Crystal; Space group; System; Method; Remark; Result
Mo₁₀B₅C; #3; short dopant–dopant distance; r2SCAN+D3(BJ)-ATM; doubtful: it includes the strain energy of another functional's geometry; E_int of the pair (< 0 for attraction) -0.369 eV
ScSe₂; #2; atomically thin sheet, 3 monolayers; r2SCAN+D3(BJ); -; calculated energy gap 1.49 eV
zirconium germanate (ZrGeO₄); #141; -; DFT (LDA); -; "directional harmonic mean hole mass ⟨1/mh*⟩⁻¹ 2.232 m₀; max. Γ phonon freq. (computed cell) 901.0 cm^-1"
Pb₂CdS₂Se(010); #1; 4.2 Å thick film; DFT-PBEsol; -; surface energy per unit area 0.23 J/m2